{"compound": "oxygen on a monolayer of Ru on Re(0001), after 14 L of O2 at 200 K", "method": "kinetic Monte Carlo on r2SCAN (VASP)", "oxygen coverage [ML]": 0.40}
{"compound": "COF2 exchanging with H3Si-OCH3", "method": "CCSD(T) at the basis limit", "reaction energy [eV]": -1.007}
{"compound": "a Σ5(210) grain boundary in Cu with S in hole 1 and S for its roomy atom", "method": "r2SCAN", "segregation energy per defect [eV]": -1.42, "excess volume [Å]": 2.88}
{"compound": "O/Al/Rh/Al(111) at +3% strain", "method": "r2SCAN (VASP, free layers: 2, k points: 12, layers: 4)", "O adsorption energy at 1/4 ML [eV]": -4.50, "change in work function at 1/4 ML [eV]": 0.24}
{"compound": "gallium diffusion via O–Si⁴⁺–O around site 30 in SiO2/Si(110) interface model E with net charge +1 (∠Si–O–Si = 169° and 150°)", "method": "r2SCAN (CP2K, relaxed, basis: DZVP, force limit: 0.08, mesh: 1, repeats: 2x2x1, spin orbit: False)", "formation energy relative to the atom in crystalline Si and a host with the same charge [eV]": 2.61}
{"compound": "(10-11) GB in Ru with S substituting for Ru at the site of small Voronoi volume", "method": "LDA (Quantum ESPRESSO, on a learned potential's structure, mesh ang: 32)", "segregation energy per defect [eV]": -1.38}
{"compound": "oxygen on Os(0001), after 7 L of O2 at 400 K", "method": "BEEF-vdW (VASP)", "adsorption energy of the last O atoms [eV]": -1.65, "mean O adsorption energy [eV]": -2.12}
{"compound": "F migration along the Si⁰-Si³⁺-O path at the Si(111)/SiO2 interface in charge state -1 (model A, entry 45, Si-Si bond length 2.36 Å, Si-O-Si bond angle 141°)", "method": "HSE06 (VASP, on relaxed structures, arrangements: 3, force limit: 0.01)", "energy change in the hop [eV]": -1.50}
{"compound": "As for Si in plane 2 (site 3, with 1 Ti, 3 Ge and 1 Si as neighbours) at a contact of amorphous Ti0.33(Si,Ge)0.67 on Si0.5Ge0.5, sample 4", "method": "HSE06 (VASP, unrelaxed, k points: 2)", "segregation energy from the bulk [eV]": -0.41, "shift of the electron barrier [eV]": -0.370}
{"compound": "Sb-for-Si substitution at plane 3, site 1 (4-fold coordinated by Si) in a-Ti0.50Si0.50-on-Si contact sample 17", "method": "r2SCAN (VASP, unrelaxed)", "segregation energy from the bulk [eV]": -0.18, "shift of the electron barrier [eV]": -0.525}
{"compound": "P for Ge in the film (site 9, with 9 Ti as neighbours) at a contact of amorphous Ti0.62(Si,Ge)0.38 on Si0.5Ge0.5, sample 1", "method": "HSE06 (VASP, unrelaxed, k points: 2)", "segregation energy from the bulk [eV]": -1.77, "shift of the electron barrier [eV]": -0.007}
{"compound": "Ga-on-Si substitution with 1 Ti, 2 Ge and 2 Si neighbours at the a-Ti0.33(Si,Ge)0.67-on-Si0.5Ge0.5 contact (layer 1, site 2, sample 2)", "method": "r2SCAN (our DFT code, on VASP's structure)", "segregation energy from the bulk [eV]": -0.27, "shift of the electron barrier [eV]": 0.160}
{"compound": "sodium moving across linkage 15 (Si²⁺-O-Si⁴⁺, bond angle of 142 degrees) at the interface between Si(001) and SiO2 (model A, system charge +1)", "method": "HSE06", "formation energy relative to the atom in crystalline Si and a host with the same charge [eV]": -4.44, "energy change in the hop [eV]": 1.07, "migration barrier [eV]": 1.35}
{"compound": "P in a void of the film (site 3, with 1 Ti and 4 Si as neighbours) at a contact of amorphous Ti0.50Si0.50 on Si, sample 6", "method": "HSE06 with spin–orbit coupling", "segregation energy from the bulk [eV]": -0.02, "shift of the electron barrier [eV]": 0.081}
{"compound": "vanadium (110) surface with adsorbed O from an O2 exposure of 100 × 10⁻⁶ Torr·s at 350 K", "method": "the mean of r2SCAN and BEEF-vdW", "remark": "a bulk oxide is more stable", "adsorption energy of the last O atoms [eV]": -2.47, "mean O adsorption energy [eV]": -4.30}
{"compound": "oxygen adsorbed on Ag(111) strained by +5%", "method": "RPA (GPAW)", "O adsorption energy at 1/4 ML [eV]": -0.38, "O adsorption energy from 1/4 to 1/2 ML [eV]": 0.49}
{"compound": "+1%-strained Co(1 ML)/Ni(111) surface with adsorbed oxygen", "method": "RPA (VASP, k points: 12)", "O adsorption energy at 1/4 ML [eV]": -2.28}
{"compound": "Sb-for-Si substitution at plane 5, site 3 (4-fold coordinated by Si) in a-Ni0.50Si0.50-on-Si contact sample 4", "method": "HSE06 with spin–orbit coupling", "segregation energy from the bulk [eV]": -0.61, "shift of the electron barrier [eV]": -1.469}
{"compound": "B hopping along Si³⁺-NH(for O)-Si⁴⁺ at a Si(110)/SiO2 interface, model E (across 2: Si-O-Si 121°) with charge +1", "method": "HSE06", "formation energy relative to the atom in crystalline Si and a host with the same charge [eV]": 1.45, "energy change in the hop [eV]": -0.210, "migration barrier [eV]": 0.81}
{"compound": "reaction between HF, H2O and F(H3SiO)2Si–OH", "method": "ωB97M-V (Psi4, basis: jun-cc-pV(Q+d)Z)", "barrier [eV]": -0.020}
{"compound": "Ir Σ11(113) grain boundary with O at interstitial sites 1 and 2", "method": "LDA (VASP, on a learned potential's structure, mesh ang: 32)", "segregation energy per defect [eV]": -1.95}
{"compound": "oxygen on a monolayer of Pt on Ir on Pt(111)", "method": "PET-MAD (a learned potential)", "O adsorption energy at 1/4 ML [eV]": -2.11, "O adsorption energy from 1/4 to 1/2 ML [eV]": -1.49, "O adsorption energy from 1/2 to 1 ML [eV]": -0.39, "upright O vibration at 1/4 ML [cm⁻¹]": 458}
{"compound": "Ru grain boundary on (11-22) with interstitial hole 1 occupied by O", "method": "r2SCAN", "segregation energy per defect [eV]": -0.38, "boundary energy [J/m²]": 0.53, "excess volume [Å]": 0.342, "specific resistance [fΩ m²]": 0.545}
{"compound": "Al substituting for Ge in the amorphous layer at the Ti0.33(Si,Ge)0.67/Si0.5Ge0.5 interface (site 6, coordinated by 3 Ti, 1 Ge and 2 Si, sample 3)", "method": "r2SCAN (our DFT code, unrelaxed, k points: 4)", "segregation energy from the bulk [eV]": -0.44, "shift of the electron barrier [eV]": 0.042}